| Formula | Space group | System | Method | Result | observed |
|---|---|---|---|---|---|
| NiAs-type BaO | P63/mmc | - | DD-PBE0 | computed energy band gap 4.45 eV | BaO (NaCl structure, Fm-3m): band gap 3.98 eV (2 K, direct, at X) |
| InHCl | I4/mmm | at 6 GPa | r²SCAN | lowest optical phonon frequency at Γ (imaginary shown as negative) 38.55 cm⁻¹ | - |